Computed values

We ran r2SCAN+rVV10 on Pd2AuF11 (Ibam, orthorhombic) and found that its nearest-neighbour bond length d(Pd–F) is 1.84 Å and its nearest-neighbour bond length d(Au–F) is 1.96 Å.
We ran r2SCAN+U on Th2S3-type Ti2O3 and found that its elastic stiffness C44 is 162 GPa, its elastic stiffness C55 is 130 GPa and its elastic stiffness C66 is 123 GPa.